DFT results

Within HSE06, O vacancy with 2 added F atoms near the amorphous SiO2/amorphous InGaZnO4 interface (within non-crystalline InGaZnO4, 3.1 Å from interface no. 2) (remark: one site in one model; a lower structure may be missing; not checked against measurements) is found to have a BE (positive if bound) vs. 2 separate interstitial F 5.1 Å into a-InGaZnO4, EF set at the a-InGaZnO4 VBM of -2.99 eV and a binding energy of 2 F atoms relative to separate interstitials 5.1 Å into amorphous InGaZnO4 (positive if bound), Fermi level in the middle of the amorphous InGaZnO4 band gap of 2.26 eV.